Simulation summary

CCSD(T)//PBE0-D3(BJ) gives the gas-phase reaction ZrCl4(NH2Me) → ZrCl4 + MeNH2 (remark: not checked against measurements) a bond dissociation enthalpy, ΔH_298 of 107.5 kJ/mol.
ωB97M(2)//PBE0-D3(BJ) gives the gas-phase reaction TeF2 → TeF + F (remark: spin-orbit coupling is treated only roughly) a bond dissociation enthalpy, ΔH_298 of 358.3 kJ/mol.
r2SCAN-D4//PBE0-D3(BJ) gives the gas-phase reaction ReO3(OiPr) → ReO3 + OiPr (remark: not checked against measurements) a bond dissociation enthalpy, ΔH_298 of 416.3 kJ/mol.
ωB97M(2)//PBE0-D3(BJ) gives the gas-phase reaction AsCl2I → AsCl2 + I a bond dissociation enthalpy, ΔH_298 of 187.5 kJ/mol.
CCSD(T)//PBE0-D3(BJ) gives the gas-phase reaction VCl3(NEt2) → VCl3 + NEt2 (remark: not checked against measurements; the program warned about an electronic state) a bond dissociation enthalpy, ΔH_298 of 312.9 kJ/mol.
ωB97M(2)//PBE0-D3(BJ) predicts that the gas-phase reaction Sr(triaz)2 → Sr(triaz) + triaz (triaz: 1,3-diisopropyltriazenido) (remark: not checked against measurements) has a bond dissociation enthalpy, ΔH_298 of 397.4 kJ/mol.
ωB97M(2)//PBE0-D3(BJ) predicts that the gas-phase reaction Si(OiPr)4 → Si(OiPr)3 + OiPr (remark: not checked against measurements) has a bond dissociation enthalpy, ΔH_298 of 535.4 kJ/mol.
CCSD(T)//PBE0-D3(BJ) gives the gas-phase reaction AlBr3(NCMe) → AlBr3 + MeCN (NCMe: acetonitrile) a bond dissociation enthalpy, ΔH_298 of 112.3 kJ/mol.
r2SCAN-D4//PBE0-D3(BJ) gives the gas-phase reaction GaMe2(StBu) → GaMe2 + StBu (remark: not checked against measurements) a bond dissociation enthalpy, ΔH_298 of 341.1 kJ/mol.
r2SCAN-D4//PBE0-D3(BJ) predicts that the gas-phase reaction Cr(triaz)3 → Cr(triaz)2 + triaz (triaz: 1,3-diisopropyltriazenido) (remark: not checked against measurements) has a bond dissociation enthalpy, ΔH_298 of 291.2 kJ/mol.
PBE0-D3(BJ) predicts that the gas-phase reaction ZnMe(NHtBu) → ZnMe + NHtBu (remark: not checked against measurements) has a bond dissociation enthalpy, ΔH_298 of 311.8 kJ/mol and a reaction entropy change at 298 K, 1 bar of 158 J/(mol K).
PBE0-D3(BJ) gives the gas-phase reaction TaCl4(OCH2CF3) → TaCl4 + OCH2CF3 (remark: not checked against measurements) a bond dissociation enthalpy, ΔH_298 of 368.1 kJ/mol and a reaction entropy change at 298 K, 1 bar of 192 J/(mol K).
ωB97M-V//PBE0-D3(BJ) predicts that the gas-phase reaction AlF3(NCMe) → AlF3 + MeCN (NCMe: acetonitrile) (remark: this method missed its lab check) has a bond dissociation enthalpy, ΔH_298 of 128.8 kJ/mol, a Gibbs free energy change of the reaction at 298 K and 1 bar of 88 kJ/mol, a Gibbs free energy change of the reaction at 500 K and 1 bar of 59 kJ/mol and a Gibbs free energy change of the reaction at 700 K and 1 bar of 30 kJ/mol.
r2SCAN-D4//PBE0-D3(BJ) gives the gas-phase reaction BMe2(OH) → BMe2 + OH (remark: not checked against measurements) a bond dissociation enthalpy, ΔH_298 of 596.5 kJ/mol.
CCSD(T)//PBE0-D3(BJ) gives the gas-phase reaction BF2(OH) → BF(OH) + F (remark: not checked against measurements) a bond dissociation enthalpy, ΔH_298 of 704.6 kJ/mol.
ωB97M(2)//PBE0-D3(BJ) gives the gas-phase reaction TaF4I → TaF3I + F a bond dissociation enthalpy, ΔH_298 of 564.6 kJ/mol.
CCSD(T)//PBE0-D3(BJ) gives the gas-phase reaction Si(OMe)3(iPr-amd) → Si(OMe)3 + iPr-amd (iPr-amd: N,N'-diisopropylacetamidinato) (remark: not checked against measurements) a bond dissociation enthalpy, ΔH_298 of 428.2 kJ/mol.
CCSD(T)//PBE0-D3(BJ) gives the gas-phase reaction ScCp2(iBu) → ScCp2 + iBu (remark: not checked against measurements) a bond dissociation enthalpy, ΔH_298 of 268.3 kJ/mol.
r2SCAN-D4//PBE0-D3(BJ) gives the gas-phase reaction Ta(tBu)F4 → TaF4 + tBu a bond dissociation enthalpy, ΔH_298 of 231.3 kJ/mol.
PBE0-D3(BJ) gives the gas-phase reaction AgCp → Ag + Cp (remark: not checked against measurements) a bond dissociation enthalpy, ΔH_298 of 143.7 kJ/mol and a reaction entropy change at 298 K, 1 bar of 125 J/(mol K).
ωB97M(2)//PBE0-D3(BJ) gives the gas-phase reaction AsH2Br → AsH2 + Br a bond dissociation enthalpy, ΔH_298 of 256.0 kJ/mol.
PBE0-D3(BJ) predicts that the gas-phase reaction Co(CO)2(NO)(py) → Co(CO)(NO)(py) + CO (py: pyridine) (remark: this method missed its lab check; the functionals disagree widely) has a bond dissociation enthalpy, ΔH_298 of 125.6 kJ/mol and a reaction entropy change at 298 K, 1 bar of 159 J/(mol K).
r2SCAN-D4//PBE0-D3(BJ) predicts that the gas-phase reaction Ta(vinyl)Cl4 → TaCl4 + vinyl (remark: not checked against measurements) has a bond dissociation enthalpy, ΔH_298 of 250.5 kJ/mol.
r2SCAN-D4//PBE0-D3(BJ) gives the gas-phase reaction SiF3(OMe) → SiF2(OMe) + F a bond dissociation enthalpy, ΔH_298 of 665.0 kJ/mol.